At the r2SCAN+D4 level, a neutral As vacancy (next to 3 Al and 1 Ga) in GaAl3As3Sb [P3m1] (32-atom cell, from the pure elements) shows a formation energy E_f of 4.3 eV.